Computed values

We ran PBEsol on VNaCs2ClF5 in I4mm (ferromagnetic (110) planes stacked antiferromagnetically) and found that its net spin moment is 0.0 μB/atom.
We ran LDA on NbHfSr2Se6 in P4/mmm and found that its density of states N(E) averaged over approximately E_F ± 0.2 eV is 0.295 states/eV per atom.
We ran WC on PbCuSr in P63/mmc and found that its density of states N(E) averaged over approximately E_F ± 0.2 eV is 0.837 states/eV per atom.
We ran PBEsol on CdAuY2 in Fm-3m and found that its incompressibility is 79 GPa.
We ran r2SCAN on FeSi2 in Fm-3m (+3% shear strain between [110] and [001]) and found that its avg. NN distance r_NN is 2.309 angstrom, its distance from iron to the closest atom in its first coordination shell is 2.309 angstrom and its first-shell Fe bond distance (max.) is 2.318 angstrom.
We ran MACE-MPA-0 (machine-learned potential) on GaCo3Fe2 in P-3m1 (biaxial ε_∥ = +3%, (0001) plane) and found that its atomic volume is 12 Å3/atom.
When Tl4Ag4S6TeSe in P1 (ε_[001] = +2.4%, uniaxial) is calculated with PBEsol, the first-shell Se bond distance (max.) is 2.682 angstrom and the average lateral strain is -0.901 %.
When NiPd3Ti2Ge3 in Amm2 (biaxial ε_∥ = -1.5%, (001) plane) is calculated with PBEsol, the atomic volume is 15 Å3/atom.